Calculated properties

Ga-Zn-O in the amorphous phase (Ga:Zn at. ratio 2:1), Ga atom (bonded to 4 O; 3.28 Å from the defect) at interstitial H (charge +1; as a hydroxyl; nearest metals Ga at 2.4 Å, Zn at 2.4 Å, Ga at 2.6 Å, Ga at 3.1 Å and Ga at 3.3 Å)
functional: DFT-r2SCAN
remark: such values missed their lab check; a learned potential made the glass
C_Q(⁷¹Ga): -8.7 MHz
EFG tensor asymmetry: 0.51

adsorbate-free Mo(110) surface, ordered monolayer of the carboxylic acid C12H22O2 (R-COOH → RCOO* + ½ H2, R = undec-10-enyl), molecular coverage 4.77 nm⁻², 1 per periodic cell
functional: r2SCAN+rVV10 on rev-vdW-DF2 geometries
remark: this kind of calculation missed its lab check; such changes were mostly too negative; a carboxylate has bent over, and binds through its carbon too
ΔWF upon coating: -0.56 eV